SevenNet-l3i5 (machine-learned potential) gives rhombohedral Bi5SbNi6 (#155) a compression modulus of 91 GPa. GGA-PBEsol predicts that rhombohedral Ga2AlInS6 (#146) has a compression modulus of 92 GPa. In the lab, PbSe (Fm-3m) shows a bulk modulus of 54.1 GPa (298 K). GFN1-xTB (tight binding) gives rock-salt PbSe (Fm-3m) a compression modulus of 97 GPa. GFN1-xTB (tight binding) gives rhombohedral ordered Ge0.1Si0.9 (#160) a compression modulus of 83 GPa. MACE-MPA-0 (machine-learned potential) gives orthorhombic ordered Hf0.5Ti0.5Si2 (#22) a compression modulus of 154 GPa. r²SCAN predicts that orthorhombic Ca3GeS (#74) has a compression modulus of 41 GPa. MACE-MPA-0+D3(BJ) (machine-learned potential) gives monoclinic In4TeSe2S (#6) a compression modulus of 23 GPa. SevenNet-l3i5+D3(BJ) (machine-learned potential) gives tetragonal SiS2 (I-42d) a compression modulus of 28 GPa. PET-OMAD-S (machine-learned potential) gives monoclinic BiSb3S2Te4 (#8) a compression modulus of 26 GPa. MACE-MPA-0 (machine-learned potential) gives monoclinic In2Al3P2As3 (#8) a compression modulus of 75 GPa. SevenNet-0 (machine-learned potential) gives Cd3SSeTe (P3m1) a compression modulus of 41 GPa. r²SCAN gives tetragonal Rb3TaO8 (#121) a compression modulus of 34 GPa. GGA-PBEsol predicts that cubic ordered Ba0.25Sr0.75 (#225) has a compression modulus of 12 GPa. SevenNet-l3i5 (machine-learned potential) gives monoclinic CaCdF4 (#12) a compression modulus of 88 GPa. SevenNet-0 (machine-learned potential) predicts that cubic ordered AlSb0.25As0.75 (#215) has a compression modulus of 61 GPa. MACE-MPA-0 (machine-learned potential) predicts that monoclinic TaNb2AsP2 (#8) has a compression modulus of 207 GPa. GGA-PBEsol gives orthorhombic As3N5 (#44) a compression modulus of 91 GPa. EAM (force field) predicts that FeMo3 (Fm-3m) has a compression modulus of 206 GPa. SevenNet-l3i5 (machine-learned potential) gives In5GaPSb2As3 (Cm) a compression modulus of 46 GPa. GGA-PBE predicts that Al3InP2Sb2 (Cm) has a compression modulus of 58 GPa. r2SCAN+D3(BJ) predicts that hexagonal ordered GaTe0.5Se0.5 (#187) has a compression modulus of 28 GPa. rev-vdW-DF2 gives monoclinic TaSnS2Se2 (#6) a compression modulus of 31 GPa. PET-MAD-S 1.6 (machine-learned potential) gives trigonal Hf2ZrTa3N6 (#156) a compression modulus of 247 GPa. GGA-PBE predicts that trigonal AuGaTe2 (#156) has a compression modulus of 41 GPa.